Computed values

Q: What does optB86b-vdW give for a 4-layer stack of InSe in AbbA CaaC AbbA BccB stacking (sites lettered from the bottom, anions in capitals) (remark: not checked against measurements)?
A: The atom-averaged electrostatic potential of layer 2 minus that of layer 1 (counting from the bottom) is 30.7 mV, the atom-averaged electrostatic potential of layer 3 minus that of layer 2 (counting from the bottom) is -9.5 mV and the atom-averaged electrostatic potential of layer 4 minus that of layer 3 (counting from the bottom) is -28.4 mV.

Task: estimate the rev-vdW-DF2 with spin-orbit coupling result for 3-layer MoS$_2$ with AbA BcB CaC stacking (site order: bottom to top, uppercase = anion) (remark: not checked against measurements).
Answer: atom-averaged electrostatic potential of layer 2 minus that of layer 1 (counting from the bottom) -53.0 mV and atom-averaged electrostatic potential of layer 3 minus that of layer 2 (counting from the bottom) -71.2 mV

Q: What does DFT-LDA give for WS$_2$ (5 ML, AbA BcB AbA BaB AcA stacking) (site order: bottom to top, uppercase = anion) (remark: not checked against measurements)?
A: The atom-averaged electrostatic potential of layer 2 minus that of layer 1 (counting from the bottom) is -65.6 mV, the atom-averaged electrostatic potential of layer 3 minus that of layer 2 (counting from the bottom) is 76.4 mV, the atom-averaged electrostatic potential of layer 4 minus that of layer 3 (counting from the bottom) is 0.1 mV and the atom-averaged electrostatic potential of layer 5 minus that of layer 4 (counting from the bottom) is -90.0 mV.

Q: What does optB86b-vdW give for AbA-BcB-AbA-stacked 3-layer WSe$_2$ (site order: bottom to top, uppercase = anion) (remark: not checked against measurements)?
A: The atom-averaged electrostatic potential of layer 2 minus that of layer 1 (counting from the bottom) is -39.3 mV and the atom-averaged electrostatic potential of layer 3 minus that of layer 2 (counting from the bottom) is 39.3 mV.

Task: estimate the DFT-LDA result for a 5-layer stack of BN in Ab Bc Cb Bc Ca stacking (sites lettered from the bottom, anions in capitals) (remark: not checked against measurements).
Answer: atom-averaged electrostatic potential of layer 2 minus that of layer 1 (counting from the bottom) 161.2 mV, atom-averaged electrostatic potential of layer 3 minus that of layer 2 (counting from the bottom) 4.4 mV, atom-averaged electrostatic potential of layer 4 minus that of layer 3 (counting from the bottom) 2.8 mV and atom-averaged electrostatic potential of layer 5 minus that of layer 4 (counting from the bottom) 128.8 mV

Task: estimate the DFT-LDA result for 4L MoSe$_2$ (AbA/BcB/CaC/AbA) (site order: bottom to top, uppercase = anion) (remark: not checked against measurements).
Answer: atom-averaged electrostatic potential of layer 2 minus that of layer 1 (counting from the bottom) -53.6 mV, atom-averaged electrostatic potential of layer 3 minus that of layer 2 (counting from the bottom) -69.1 mV and atom-averaged electrostatic potential of layer 4 minus that of layer 3 (counting from the bottom) -81.3 mV